Computed values

TiHfCO in R3m, cell parameters taken from TiHfCN; GGA-PBEsol; resistivity times mean free path, ρλ (in the basal plane) 8.145 10⁻¹⁶ Ω m²; resistivity times mean free path, ρλ (along c) 21.87 10⁻¹⁶ Ω m²
RuIr in P-3m1; GGA-PBEsol; resistivity times mean free path, ρλ (in the basal plane) 4.902 10⁻¹⁶ Ω m²; resistivity times mean free path, ρλ (along c) 5.805 10⁻¹⁶ Ω m²
MoIr in P-3m1; GGA-PBEsol; resistivity times mean free path, ρλ (in the basal plane) 5.958 10⁻¹⁶ Ω m²; resistivity times mean free path, ρλ (along c) 10.96 10⁻¹⁶ Ω m²
ordered Nb0.5Ta0.5Co in P4/mmm; GGA-PBE; resistivity times mean free path, ρλ (in the basal plane) 12.11 10⁻¹⁶ Ω m²
TiAg in P4/nmm; GGA-PBEsol; resistivity times mean free path, ρλ (in the basal plane) 11.16 10⁻¹⁶ Ω m²; resistivity times mean free path, ρλ (along c) 18.77 10⁻¹⁶ Ω m²
MoAg in P4/nmm, cell parameters taken from ZrAg; GGA-PBE; resistivity times mean free path, ρλ (in the basal plane) 9.324 10⁻¹⁶ Ω m²; resistivity times mean free path, ρλ (along c) 14.49 10⁻¹⁶ Ω m²
Ti2S in P-3m1; GGA-PBEsol; resistivity times mean free path, ρλ (in the basal plane) 32.01 10⁻¹⁶ Ω m²; resistivity times mean free path, ρλ (along c) 22.55 10⁻¹⁶ Ω m²
TiWRuAg in P4mm; GGA-PBE; resistivity times mean free path, ρλ (in the basal plane) 11.64 10⁻¹⁶ Ω m²; resistivity times mean free path, ρλ (along c) 43.23 10⁻¹⁶ Ω m²